We ran DFT-HSE06 on BaBiS2F (space group P4/nmm) and found that its theoretical band gap Eg is 1.32 eV.
When FeAgZn2 (space group P4/mmm, tetragonal) is calculated with DFT-r2SCAN, the atomic volume is 14.1 Å3/atom.
When PdTeSe (space group P21/m, monoclinic) is calculated with DFT-r2SCAN, the intensity reflection coefficient at 450 nm is 69 %, the intensity reflection coefficient at 550 nm is 70 %, the intensity reflection coefficient at 633 nm is 69 % and the intensity reflection coefficient at 650 nm is 68 %.
We ran DFT-r2SCAN on Y4SnGeN2 (space group P-6m2, hexagonal) and found that its intensity reflection coefficient at 450 nm is 54 %, its intensity reflection coefficient at 550 nm is 53 %, its intensity reflection coefficient at 633 nm is 55 % and its intensity reflection coefficient at 650 nm is 55 %.